DFT results

Crystal, Symmetry, Case, Method, Remark, Result
o-HfO2, No. 29, point defect Mg_Hf, r2SCAN meta-GGA, this charge state isn't settled, magnesium Bader net charge at a total defect charge of +1 1.77 e
cubic ordered In0.25Al0.75As, No. 215, "point defect Mg_In, ordered phase of the alloy", r2SCAN meta-GGA, -, magnesium Bader net charge at a total defect charge of -1 1.59 e
rhombohedral BaTiO3, No. 160, point defect Mg_i, r2SCAN meta-GGA, -, magnesium Bader net charge at a total defect charge of +2 1.71 e
(110) surface of MgF2, -, "top Mg atom (originally bonded to 5 F) carrying 2 OCH3 (the surface has 2 F fewer), 1.58 nm² surface cell", r2SCAN+rVV10, a state may be metastable, Bader charge of the Mg atom 1.78 e; total Bader charge of the ligands -1.72 e; outward displacement of the Mg atom 0.02 Å; shortest bond distance from the Mg atom to the surface 1.92 Å; number of surface atoms still bonded to the Mg atom 3